Computed values

compound & space group & case & functional & remark & result \\
\hline
bare Rh(111) & - & band of the symmetric Rh-C stretch of C bonded to O and three Rh (mixed with the motion of the slab's own bonds; one mode per cell) at the reacting site after the step Ni(CO)4 → Ni(CO)3* + CO*, 1.0 nm² cell & rev-vdW-DF2 & such values missed their lab check in r2SCAN+rVV10; the product may have lower forms & harmonic vibrational frequency 376 1/cm \\
Si-doped InGaZnO$_4$ (R3m, 4% of Ga sites, 4.9×10²⁰ cm⁻³) & - & gallium and zinc occupying different crystal layers, neutral dopant superlattice, r2SCAN cell parameters of the undoped host, SOC excluded & LAK on r2SCAN geometries & not checked against measurements & E$_F$ − E$_C$ (undoped host with the same number of electrons in jellium) 0.763 eV \\
tungsten at the symmetric [1$\bar{1}$0] tilt boundary Σ3 (112) of fcc copper & - & occupying Cu lattice sites, 6.39 solutes per nm² & r2SCAN + Landauer transport & this method missed its lab check on pure metals' clean boundaries; may not be converged & ΔRA relative to the clean boundary 0.887 fΩ m²; area-specific resistance 0.992 fΩ m²; average probability of electron reflection 52.8 %; Landauer conductance per unit area 0.5321 ×10¹⁵ S/m² \\
amorphous InGaZnO4 (cooled at 270 K/ps) & - & O atom (bonded to 1 In and 2 Ga; 3.46 Å from the defect) at interstitial H (charge +1; as a hydroxyl; nearest metals Zn at 2.3 Å, Zn at 2.5 Å, Ga at 2.7 Å, Ga at 3.0 Å and In at 3.0 Å) & DFT-r2SCAN & not checked against measurements; a learned potential made the glass; without the cell's charged background, about 0.2 eV higher per unit of positive charge; with the core hole its sign may differ & initial-state chemical shift of the O 1s binding energy from its mean in the defect-free film 0.36 eV; ΔE$_B$(O 1s, initial state) with respect to the same site in the defect-free cell 0.41 eV \\
bare β-Ga2O3(010) & - & F atom (bonded to Mo; F-Mo 1.81 Å; one of 2 alike) of intact adsorbed MoF6, coverage 0.73 per nm² & r2SCAN ΔSCF on r2SCAN+rVV10 geometries & its lab check passed, but had no case like this; the surface is metastable, as it has a lower form; partly dissociated, with a bond stretched by over 18%; at best metastable, as a reacted form is lower; a bond of the surface opens; less sure, as electrons probably drifted into a level that the hole pulls down & binding energy E$_b$ of the fluorine 1s level with respect to the vacuum level of the surface without adsorbates (calibrated to one measured line) 690.94 eV \\
rhombohedral LaAlO3 & R-3c & F on O's site next to a vacancy of Al, charge -2, atom: F with 1 Al at 1.87 Å and 4 La at 2.53 to 2.78 Å, part of the defect & HSE06 ΔSCF on r2SCAN geometries & such values missed their lab check, which had only other elements & ΔE$_B$(F 1s) relative to F_O (q = +1) -1.06 eV \\
nitrided SiO2 on the polar faces of 4H-SiC & - & O atom (bonded to 1 H at 1.02 Å and 1 Si at 1.58 Å with an angle of 109°; bonded to the added H; 1.3 Å into the amorphous SiO2 from the interface at the C face (000-1) of 4H-SiC) at interstitial H (charge -1; 0.5 Å into the amorphous SiO2 from the interface at the C face (000-1) of 4H-SiC) in a stack & HSE06 ΔSCF & atoms' shifts narrowly missed their lab check; one small model of the interface; its carriers may lie in a trap of the stack's own; the H stays a proton, with its electrons on the stack's own atoms & change in the same atom's O 1s binding energy on introducing the defect -2.07 eV \\
monoclinic hafnia & - & Sn–Mg defect pair (Sn$_\text{Hf}$–Mg$_\text{Hf}$), charge -2, atom: Sn with 7 O at 2.05 to 2.47 Å, part of the defect & PBEsol ΔSCF on r2SCAN geometries & such values missed their lab check, which had only other elements & ΔE$_B$(Sn 3d) relative to Sn_Hf (q = 0) -0.45 eV \\